First-principles data

Within DFT (r2SCAN), Mn6Ga2C(101) (P4/mmm, No. 123) (outermost layer half a plane of Mn, subsurface MnGa) is found to have a vertical relaxation of surface manganese (negative towards the centre of the slab) of -0.10 angstrom.